We ran mBEEF on monoclinic TaPt2S3Te3 (Cm, monoclinic) and found that its calculated band gap is 0.00 eV. When BaSrPI (R3m) is calculated with HSE06, the calculated band gap is 2.21 eV.